Simulation summary

Compound	System	Theory	Remark	Shortest bond from adsorbate C to surface Ir [Å]	Shortest bond from adsorbate H to surface Ir [Å]	Largest change in C-H bond length on adsorption [Å]
CH2 on O-precovered Ir(111) (quarter monolayer, fcc hollows, 2×2 periodicity)	non-dissociative adsorption, θ = 0.98 nm⁻²	r2SCAN+rVV10	partly dissociated, with a bond stretched by over 18%; at best metastable, as a reacted form is lower in r2SCAN+rVV10	2.01	1.74	0.204